Calculated properties

With hybrid DFT (HSE06), we obtain for a two-dimensional structure of InGeS$_{3}$ an electron affinity χ of 4.50 eV. With hybrid DFT (HSE06), we obtain for LaOsGe3 [I4mm] a theoretical band gap of 0.00 eV. With HISS, we obtain for Hf$_{5}$Se$_{7}$Te$_{3}$ [P3m1, #156] a density of electronic states g(E) within roughly 0.4 eV on either side of the Fermi level of 0.132 states/eV per atom. Calculations on a two-dimensional structure of ScSe$_{2}$ [P$\bar{1}$, #2] (1 layer) with DFT-LDA yield a m$_{e}$* of 0.82 m_e.